TaNb3S8 (Cmmm), (100) surface, 4.2 Å film / DFT (PBEsol) / surface energy 0.9 J/m²
TaTiC2 (P4/mmm), (110) surface, 10.9 Å film / LDA (VWN) (remark: doubtful: it includes the strain energy of another functional's geometry) / surface energy 2.0 J/m²
In3P2Sb (I-4m2), (100) surface, 6.5 Å film / DFT (LDA) (remark: doubtful: it includes the strain energy of another functional's geometry) / surface energy 0.7 J/m²
rhombohedral germanium telluride(112̄0) surface, 6.3 Å thin film / DFT (r2SCAN) / surface energy 0.4 J/m²
D03 Fe₃Ga(110) surface, 6.0 Å thin film / DFT (PBEsol) / surface energy 2.2 J/m²
delafossite copper indium oxide(112̄0) surface, 10.1 Å thin film / PBE+D3 (remark: doubtful: it includes the strain energy of another functional's geometry) / surface energy 1.1 J/m²
BAlAsSb(112̄0) surface (#160), 7.7 Å thin film / DFT (r2SCAN) (remark: doubtful: it includes the strain energy of another functional's geometry) / surface energy 0.9 J/m²
MnP-type NiSi (Pnma), (001) surface, 5.6 Å film / DFT (PBE) / surface energy 1.8 J/m²
alpha-Na₂MgPb(101̄0) surface, 17.8 Å thin film / DFT (LDA) / surface energy 0.8 J/m²
HfRe₂(101̄0) surface (#194), 9.0 Å thin film / PET-MAD-S 1.6 (machine-learned potential) / surface energy 3.1 J/m²
PtNiSi₂(100) surface (#31), 3.5 Å thin film / PET-OMat-S (machine-learned potential) / surface energy 1.4 J/m²
Si₂CGe(112̄0) surface (#156), 8.7 Å thin film / PW91 (remark: doubtful: it includes the strain energy of another functional's geometry) / surface energy 0.2 J/m²